DFT results

r²SCAN and HSE06 predicts that CuInO5P [Pnma] has a highest polar longitudinal frequency of 1184 cm-1.